Calculated properties

[HSE06] Mg1 Pd4 Y1 (F-43m, No. 216): density of states within about 0.2 eV of the Fermi level = 0.328 states/eV per atom, shear modulus (Hill average) = 46.79 GPa, Young's modulus (Hill average) = 124.7 GPa, elastic constant C11 = 172.0 GPa, elastic constant C12 = 99.56 GPa, elastic constant C44 = 55.52 GPa
[PBEsol] Ag2 Zn1 Zr1 (I-4m2, No. 119): density of states within about 0.2 eV of the Fermi level = 0.391 states/eV per atom, mean Fermi velocity = 4.701 10⁵ m/s, shear modulus (Hill average) = 35.88 GPa, Young's modulus (Hill average) = 98.23 GPa, Drude plasma energy (mean over directions) = 3.824 eV, resistivity times mean free path, ρλ (mean over directions) = 17.27 10⁻¹⁶ Ω m²
[r²SCAN] Al1 Au2 Y1 (Fm-3m, No. 225), lattice parameters set to ZrAu₂Al values: density of states within about 0.2 eV of the Fermi level = 0.382 states/eV per atom, mean Fermi velocity = 8.340 10⁵ m/s
[r2SCAN+SOC] Cu1 Pd1 Sb2 (P-3m1, No. 164), lattice parameters set to PdAuSb₂ values: density of states within about 0.2 eV of the Fermi level = 0.374 states/eV per atom, mean Fermi velocity = 7.425 10⁵ m/s
[HSE06] C2 Nb4 Si1 Sn1 (P-6m2, No. 187): density of states within about 0.2 eV of the Fermi level = 0.391 states/eV per atom
[HSE12s] Sn3Si6C (Imm2), +3% biaxial strain in the (001) plane: density of states within about 0.2 eV of the Fermi level = 0.089 states/eV per atom, energy relative to the unstrained cell = 17.21 meV/atom, mean in-plane stress, positive in tension = 4.173 GPa
[OFR2] Ir2 Ru1 W1 (Cmcm, No. 63): density of states within about 0.2 eV of the Fermi level = 0.411 states/eV per atom
[rSCAN] Au1 B1 (P4/nmm, No. 129), lattice parameters set to IrB values: density of states within about 0.2 eV of the Fermi level = 0.307 states/eV per atom
[PBEsol] Bi2 Cs1 Rb1 Zn2 (P4mm, No. 99): density of states within about 0.2 eV of the Fermi level = 0.135 states/eV per atom, shear modulus (Hill average) = 9.87 GPa, Young's modulus (Hill average) = 24.75 GPa, elastic constant C11 = 38.45 GPa, elastic constant C12 = 9.97 GPa, elastic constant C13 = 10.50 GPa
[HSE06] Ru1 Ta5 (Cmmm, No. 65), uniaxially strained by +4.5% along [100]: density of states within about 0.2 eV of the Fermi level = 0.617 states/eV per atom, energy relative to the unstrained cell = 19.04 meV/atom, uniaxial stress, positive in tension = 9.133 GPa
[PBEsol] Co2 Mn1 Sn1 (Fm-3m, No. 225), under +2.25% shear between [110] and [001]: density of states within about 0.2 eV of the Fermi level = 0.331 states/eV per atom, mean Fermi velocity = 5.290 10⁵ m/s, spin polarisation near the Fermi level = 82.09 %, largest spin moment on one atom = 3.137 μB, energy relative to the unstrained cell = 2.474 meV/atom, shear stress = 2.744 GPa [experiment: unstrained Co2 Mn1 Sn1 (L2_1, Fm-3m): ordered moment 4 μB (for Mn)]
[HSE06] In1 O2 Pd1 (P6₃/mmc, No. 194): density of states within about 0.2 eV of the Fermi level = 0.094 states/eV per atom